Calculations on the product complex of the gas-phase ligand exchange Ir(acac)(cod) + Al(CH3)3 → Ir(CH3)(cod) + Al(acac)(CH3)2 (singlet; acac: acetylacetonate, cod: 1,5-cyclooctadiene) with PW6B95-D3(BJ)//ωB97X-D3(BJ) (remark: not checked against measurements) yield an enthalpy at 298 K relative to the separated reactants of -201.9 kJ/mol.

With ωB97M-V//ωB97X-D3(BJ), we obtain for the product complex of the gas-phase protolysis AlH(CH3)2 + H2O2 → AlH(CH3)(OOH) + CH4 (singlet) (remark: not checked against measurements) an enthalpy at 298 K relative to the separated reactants of -160.5 kJ/mol.

Calculations on the reactant complex of the gas-phase protolysis Cu(iPr-amd) + CH3CH(CH3)OH → Cu(CH3CH(CH3)O) + HiPr-amd (singlet; HiPr-amd: N,N'-diisopropylacetamidine, iPr-amd: N,N'-diisopropylacetamidinate) with ωB97M-V//ωB97X-D3(BJ) (remark: not checked against measurements) yield an enthalpy at 298 K relative to the separated reactants of -91.7 kJ/mol.

Calculations on the reactant complex (RC) for the ligand-exchange reaction ReF6 + AlI3 → ReF5I + AlFI2 in the gas phase (doublet) with PBE0-D3(BJ)//ωB97X-D3(BJ) (remark: not checked against measurements; strong spin-orbit coupling is left out) yield an enthalpy at 298 K relative to the separated reactants of -37.9 kJ/mol.

With r2SCAN-D4//ωB97X-D3(BJ), we obtain for the reactant complex of the gas-phase protolysis MoCp2Cl2 + N2H4 → Mo(NH2NH)Cp2Cl + HCl (singlet) (remark: not checked against measurements) an enthalpy at 298 K relative to the separated reactants of -33.9 kJ/mol.

With PW6B95-D3(BJ)//ωB97X-D3(BJ), we obtain for a reaction intermediate of RhCl(CO)2 + BBr3 → RhBr(CO)2 + BBr2Cl (ligand exchange, gas phase) (singlet, with both the old and the new bonds) (remark: not checked against measurements) an enthalpy at 298 K relative to the separated reactants of -116.5 kJ/mol.

Calculations on the reactant complex of the gas-phase silylation Cu(acac)2 + SiH2Cl2 → Cu(SiHCl2)(acac) + Hacac (doublet; Hacac: acetylacetone (enol), acac: acetylacetonate) with PBE0-D3(BJ)//ωB97X-D3(BJ) (remark: not checked against measurements) yield an enthalpy at 298 K relative to the separated reactants of -24.3 kJ/mol.

Calculations on the reactant complex of the gas-phase protolysis WO(OH)Cl3 + H2O → WO(OH)2Cl2 + HCl (singlet) with PW6B95-D3(BJ)//ωB97X-D3(BJ) (remark: not checked against measurements) yield an enthalpy at 298 K relative to the separated reactants of -63.8 kJ/mol.